1. SrF2(111) slab, top Sr atom (originally bonded to 7 F) carrying 2 OCH3 (the surface has 2 F fewer), surface unit cell of 1.29 nm²: r²SCAN+rVV10 Bader charge on Sr 1.70 e, total Bader charge of the ligands -1.66 e, outward displacement of the Sr atom 0.01 Å, shortest strontium–surface bond length 2.49 Å, remaining surface coordination of the Sr atom, ligands excluded 5